Q: What does optB88-vdW give for SnSi7C8 (P-4m2) (remark: doubtful: it includes the strain energy of another functional's geometry)?
A: The ΔE_f is -0.11 eV/atom.

Q: What does rMS-RPBEl give for Bi3 Cs3 S1 Se3 Te2 (Cm)?
A: The ΔE_f is -0.65 eV/atom.

Task: estimate the hybrid DFT (HSE06) result for Sn1 Ta1 Ti2 (Cmcm).
Answer: ΔE_f -0.31 eV/atom

Q: What does WC give for CaLaIr (I4mm) (remark: doubtful: it includes the strain energy of another functional's geometry)?
A: The ΔE_f is -0.36 eV/atom.

Q: What does MS2 give for Cu1 Ti1 Zn1 (P6₃/mmc) (remark: doubtful: it includes the strain energy of another functional's geometry)?
A: The ΔE_f is -0.17 eV/atom.

Task: estimate the PET-OMat-S (machine-learned potential) result for Mo1 Nb2 Ru3 (P4/mmm).
Answer: ΔE_f -0.04 eV/atom

Task: estimate the revTPSS result for Ge3 Si1 (Cmcm) (remark: doubtful: it includes the strain energy of another functional's geometry).
Answer: ΔE_f 0.02 eV/atom

Q: What does DFT (PBEsol) give for Au2 Ta1 Ti3 (Amm2)?
A: The ΔE_f is -0.28 eV/atom.

Task: estimate the DFT (r2SCAN) result for Ga1 P1 S2 Y4 (P2/m).
Answer: ΔE_f -1.81 eV/atom

Task: estimate the DFT-LDA result for C1 O8 Si3 (C2).
Answer: ΔE_f -2.63 eV/atom

Q: What does DFT (PBEsol) give for Al1 As4 B1 Ga2 (P3m1)?
A: The ΔE_f is -0.11 eV/atom.

Task: estimate the DFT (r2SCAN) result for Ir1 Sb2 (Fm3̄m).
Answer: ΔE_f -0.15 eV/atom

Q: What does DFT (r2SCAN) give for O3 Sb1 Y1 (R3m)?
A: The ΔE_f is -2.66 eV/atom.

Task: estimate the DFT (r2SCAN) result for Bi1 Nb1 O5 (P4/n).
Answer: ΔE_f -1.69 eV/atom

Q: What does DFT (PBEsol) give for C1 N3 Nb1 Ti3 (R3m)?
A: The ΔE_f is -1.56 eV/atom.

Task: estimate the hybrid DFT (HSE06) result for Au2 P1 Rb1 S4 (I222).
Answer: ΔE_f -0.52 eV/atom

Q: What does hybrid DFT (HSE06) give for BaNi2Cd (R-3m)?
A: The ΔE_f is -0.03 eV/atom.

Task: estimate the AM05 result for Ba1 P2 Ta2 (I4/mmm).
Answer: ΔE_f -0.82 eV/atom

Q: What does DFT (PBEsol) give for F6 In1 Na2 Tl1 (R3)?
A: The ΔE_f is -2.45 eV/atom.

Task: estimate the DFT (r2SCAN) result for In1 Pt2 Y1 (Fm3̄m).
Answer: ΔE_f -1.00 eV/atom

Task: estimate the hybrid DFT (HSE06) result for NiPdAg4 (Pmmm).
Answer: ΔE_f 0.09 eV/atom

Q: What does N12 give for Ba1 O4 Zn3 (Cmmm)?
A: The ΔE_f is -1.51 eV/atom.

Q: What does DFT (r2SCAN) give for Cd1 S2 Zn1 (Pmn2₁)?
A: The ΔE_f is -0.90 eV/atom.

Task: estimate the PBEsol+D3(BJ) result for B2 AuMg (Pm3̄m).
Answer: ΔE_f -0.63 eV/atom

Task: estimate the GAM result for potassium gallium hydride (F4̄3m).
Answer: ΔE_f -0.10 eV/atom

Task: estimate the PBEsol+D3 result for As8 Ca3 Ga4 Sr3 (C2).
Answer: ΔE_f -0.90 eV/atom

Task: estimate the WC result for Al4 Cu2 Ir1 Pt1 (Cmm2) (remark: doubtful: it includes the strain energy of another functional's geometry).
Answer: ΔE_f -0.62 eV/atom

Task: estimate the DFT (PBEsol) result for Ge1 N1 Ti2 (P6₃/mmc).
Answer: ΔE_f -1.36 eV/atom

Q: What does DFT (PBEsol) give for In2Ga3AsP4 (Imm2)?
A: The ΔE_f is -0.29 eV/atom.

Q: What does DFT (r2SCAN) give for Ca1 K2 Rb2 Sb4 Sr3 (Fmm2)?
A: The ΔE_f is -0.96 eV/atom.

Q: What does DFT-LDA give for Al2 Ga1 N2 Sb1 (P2₁)?
A: The ΔE_f is -0.68 eV/atom.

Task: estimate the hybrid DFT (HSE06) result for spinel magnesium indium oxide (Fd3̄m).
Answer: ΔE_f -1.98 eV/atom